Al(dmap)(CH3)2 adsorbed on Al-terminated θ-CuAl2(001) precovered with 3.3 dmap per nm², 1.83 nm² cell, dmap: 1-dimethylamino-2-propoxide by rev-vdW-DF2 -> longest Al-C bond length within the adsorbate 1.98 Å, longest C-C bond length within the adsorbate 1.55 Å, Al-O bond length within the adsorbate 1.77 Å, C-O bond length within the adsorbate 1.41 Å, Al-N bond length within the adsorbate 2.08 Å, longest C-N bond length within the adsorbate 1.50 Å
Al(CH<sub>3</sub>)<sub>2</sub>* on Al/Rh-terminated RhAl(110) precovered with 11.9 F*/nm², 1.01 nm² cell by rev-vdW-DF2 (remark: the surface itself rearranges; the layer rearranges into a lower form than its reference; an adsorbed state may be short-lived; the layer has a lower arrangement that the search missed; may include a further rebuilding of the surface) -> longest Al-C bond length within the adsorbate 1.95 Å, C-H bond length within the adsorbate 1.10 Å